First-principles data

H$_{2}$O$_{2}$(ads) on CO-precovered Mo(110) with a CO areal density of 12.5 × 10^14 cm⁻², surface cell area 1.12 nm² by rev-vdW-DF2 → shortest bond from adsorbate O to surface Mo 2.29 Å, longest O-H bond length within the adsorbate 1.01 Å, O-O bond length within the adsorbate 1.49 Å